Simulation summary

- Mg24Ho5 [I-43m], (110) surface plane, outermost layer 2 Mg, subsurface HoMg2: r²SCAN outward relaxation of surface Mg atoms relative to the slab center -0.20 Å
- PuBaO3 [Pnma], (100) surface plane, outermost layer 2 O, subsurface BaO: r²SCAN outward relaxation of surface O atoms relative to the slab center -0.51 Å